Computed values

r2SCAN gives BaHf4O12PbSr2 [I4/mmm, #139] (remark: doubtful: it includes the strain energy of another functional's geometry) an energy of mixing from BaSrHf2O6 and PbSrHf2O6 in the P4/mmm structure of -0.126 meV/atom.